- monoclinic La₂Mo₂C₃(010) surface [No. 12], d_slab = 6.9 Å: r2SCAN mean distance to the nearest neighbour 2.147 Å, distance between the film's outermost nuclei 5.331 Å, shortest distance between two atoms 1.965 Å
- tetragonal La₂AgCu₄Ge₃ [No. 115]: r2SCAN lattice constant a 4.297 Å, lattice constant c 9.964 Å
- CaGa4O7 [C2/c], Rh substituting for Ga (site 2 of 2), 1 in 8: MS-PBEl (remark: doubtful: it includes the strain energy of another functional's geometry) substitution energy 5.2 eV
- rhombohedral Te₄O₉ [No. 148], point defect Mn_Te (4-fold site), 1 out of 8: r2SCAN+rVV10 lattice constant a 9.265 Å, lattice constant c 14.48 Å, mean distance from the doped site to its 4 nearest neighbours 1.831 Å, change in volume per atom -2.796 %